{"formula": "Rb₂PdH₄", "sg": "P4₂/mnm", "case": "(100) face, d_slab = 11.6 Å", "xc": "BEEF-vdW", "electron affinity [eV]": 1.9}
{"formula": "TeS₂", "sg": "C2", "case": "nanosheet, 2-layer slab", "xc": "HSE06+D3", "electron affinity [eV]": 3.6}
{"formula": "Ca₃Zn₂As₄", "sg": "C2/m", "case": "(010) face, d_slab = 6.2 Å", "xc": "DFT-HSE06", "electron affinity [eV]": 3.4}
{"formula": "HfNiGe", "sg": "F-43m", "case": "(110) surface, 12.3 Å film", "xc": "r2SCAN+rVV10", "electron affinity [eV]": 4.1}
{"formula": "PdNi4S8", "sg": "F-43m", "case": "(001) surface, 4.7 Å film", "xc": "DFT-r2SCAN", "electron affinity [eV]": 5.4}
{"formula": "ZnHfN2", "sg": "R-3m", "case": "(11-20) surface, 8.3 Å film", "xc": "DFT-HSE06", "electron affinity [eV]": 2.3}
{"formula": "HgZn₂S₃", "sg": "Fdd2", "case": "(010) face, d_slab = 5.9 Å", "xc": "DFT-HSE06", "electron affinity [eV]": 3.6}
{"formula": "Pt4S3Se5", "case": "sheet", "xc": "DFT-HSE06", "remark": "doubtful", "electron affinity [eV]": 4.0}
{"formula": "ScSeS", "sg": "P1̄", "case": "(010) face, d_slab = 9.6 Å", "xc": "DFT-r2SCAN", "electron affinity [eV]": 4.1}
{"formula": "In3AsSSe2", "sg": "Pmn21", "case": "(100) surface, 4.1 Å film", "xc": "DFT-HSE06", "electron affinity [eV]": 3.5}
{"formula": "GdCuS₂", "sg": "P2₁/c", "case": "(110) face, d_slab = 9.3 Å", "xc": "DFT-PBEsol", "electron affinity [eV]": 3.6}
{"formula": "InGaTe₃", "sg": "C2", "case": "(100) face, d_slab = 19.1 Å", "xc": "WC", "remark": "doubtful: the cell's symmetry or starting geometry may have kept it from a lower structure", "electron affinity [eV]": 4.5}
{"formula": "Sc2Te3", "sg": "Fddd", "case": "(100) surface, 4.1 Å film", "xc": "DFT-r2SCAN", "electron affinity [eV]": 4.2}
{"formula": "LuAgTe₂", "sg": "P4̄2₁m", "case": "(100) face, d_slab = 3.4 Å", "xc": "HISS", "electron affinity [eV]": 3.9}
{"formula": "B₂NP", "sg": "R3m", "case": "(112̄0) face, d_slab = 7.3 Å", "xc": "DFT-PBEsol", "electron affinity [eV]": 4.8}
{"formula": "CdO", "case": "film, in (101) orientation,, approx. thickness 10 Å, Mg instead of the outermost Cd", "xc": "DFT-PBEsol", "electron affinity [eV]": 4.4}
{"formula": "AsP5", "case": "sheet", "xc": "DFT (LDA)", "remark": "doubtful", "electron affinity [eV]": 4.5}
{"formula": "HfSnPtSe₆", "sg": "R3", "case": "nanosheet, 2-layer slab", "xc": "optB88-vdW", "electron affinity [eV]": 5.0}
{"formula": "pyrite-type PbO2", "sg": "Pa-3", "case": "(110) surface, 3.8 Å film", "xc": "DFT-PBEsol", "electron affinity [eV]": 6.5}
{"formula": "Si", "sg": "P2₁/m", "case": "(010) face, d_slab = 9.6 Å, hydrogen termination", "xc": "DFT (LDA)", "electron affinity [eV]": 3.5}
{"formula": "YZnPS", "case": "As-for-S substitution in a sheet, substitution level 1/8", "xc": "DFT-r2SCAN", "remark": "doubtful", "electron affinity [eV]": 5.9}
{"formula": "In4GaN5", "sg": "Imm2", "case": "(100) surface, 5.2 Å film", "xc": "DFT-PBEsol", "electron affinity [eV]": 4.6}
{"formula": "AgZnPS₄", "sg": "I4̄", "case": "(100) face, d_slab = 14.2 Å", "xc": "DFT-PBEsol", "electron affinity [eV]": 3.7}
{"formula": "Sb₂S₃", "sg": "P2₁/m", "case": "nanosheet, layer count 1", "xc": "DFT (LDA)", "electron affinity [eV]": 4.2}